Calculated properties

HSE06 hybrid DFT gives Si on B's site next to a vacancy of N in BN (space group F-43m) (in its lowest form at each charge) (remark: not checked against measurements) a transition level above the valence band top at a hydrostatic volume change of -1.5% (+1/0) of 2.831 eV, a transition level above the valence band top at a hydrostatic volume change of +1.5% (+1/0) of 2.875 eV, a transition level above the valence band top at -2% biaxial strain in the (001) plane in the most favourable orientation (+1/0) of 2.860 eV, a transition level above the valence band top at +2% biaxial strain in the (001) plane in the most favourable orientation (+1/0) of 2.835 eV, a transition level above the valence band top at -1% strain under uniaxial stress along [110] in the most favourable orientation (+1/0) of 2.777 eV and a transition level above the valence band top at +1% strain under uniaxial stress along [110] in the most favourable orientation (+1/0) of 2.820 eV.
HSE06 hybrid DFT predicts that a C–Cu defect pair (C_O–Cu_i) in corundum (Al2O3) (most favourable atomic arrangement for each defect charge) (remark: the supercell may bias an open shell's anisotropy; not checked against measurements) has a transition level above the valence band top at a hydrostatic volume change of -1.5% (0/-1) of 5.065 eV, a transition level above the valence band top at a hydrostatic volume change of +1.5% (0/-1) of 4.947 eV, a transition level above the valence band top at -2% biaxial strain in the (001) plane (0/-1) of 5.136 eV, a transition level above the valence band top at +2% biaxial strain in the (001) plane (0/-1) of 4.631 eV, a transition level above the valence band top at -1% strain under uniaxial stress along [100] in the most favourable orientation (0/-1) of 5.041 eV and a transition level above the valence band top at +1% strain under uniaxial stress along [100] in the most favourable orientation (0/-1) of 4.942 eV.
HSE06 hybrid DFT gives a C–W defect pair (C_O–W_Hf) in monoclinic HfO2 (most favourable atomic arrangement for each defect charge) (remark: the supercell may bias an open shell's anisotropy; its two charges lie on unlike sites or axes; not checked against measurements) a transition level above the valence band top at a hydrostatic volume change of -1.5% (-1/-2) of 5.049 eV, a transition level above the valence band top at a hydrostatic volume change of +1.5% (-1/-2) of 4.971 eV, a transition level above the valence band top at -2% biaxial strain in the (001) plane (-1/-2) of 5.271 eV, a transition level above the valence band top at +2% biaxial strain in the (001) plane (-1/-2) of 4.782 eV, a transition level above the valence band top at -1% strain under uniaxial stress along [100] (-1/-2) of 5.070 eV and a transition level above the valence band top at +1% strain under uniaxial stress along [100] (-1/-2) of 4.932 eV.
HSE06 hybrid DFT gives N on As's site next to Sn on Ga's site in zinc-blende GaAs (space group F-43m) (in its lowest form at each charge) a transition level above the valence band top at a hydrostatic volume change of -1.5% (0/-1) of 1.126 eV, a transition level above the valence band top at a hydrostatic volume change of +1.5% (0/-1) of 1.070 eV, a transition level above the valence band top at -2% biaxial strain in the (001) plane in the most favourable orientation (0/-1) of 1.037 eV, a transition level above the valence band top at +2% biaxial strain in the (001) plane in the most favourable orientation (0/-1) of 0.903 eV, a transition level above the valence band top at -1% strain under uniaxial stress along [110] in the most favourable orientation (0/-1) of 1.019 eV and a transition level above the valence band top at +1% strain under uniaxial stress along [110] in the most favourable orientation (0/-1) of 1.021 eV.
HSE06 hybrid DFT gives a C–W defect pair (C_O–W_In) in bixbyite In2O3 (space group Ia-3) (most favourable atomic arrangement for each defect charge) (remark: not checked against measurements) a transition level above the valence band top at a hydrostatic volume change of -1.5% (+3/+1) of 1.764 eV, a transition level above the valence band top at a hydrostatic volume change of +1.5% (+3/+1) of 1.852 eV, a transition level above the valence band top at -2% biaxial strain in the (001) plane in the most favourable orientation (+3/+1) of 1.758 eV, a transition level above the valence band top at +2% biaxial strain in the (001) plane in the most favourable orientation (+3/+1) of 1.891 eV, a transition level above the valence band top at -1% strain under uniaxial stress along [110] in the most favourable orientation (+3/+1) of 1.807 eV and a transition level above the valence band top at +1% strain under uniaxial stress along [110] in the most favourable orientation (+3/+1) of 1.826 eV.